First-principles data

PdTl2 (I4/mcm), (211) surface; PBE; vacuum work function: 3.76 eV
CuPtCo$_2$ (R-3m); r²SCAN; ΔE$_f$: -0.12 eV atom⁻¹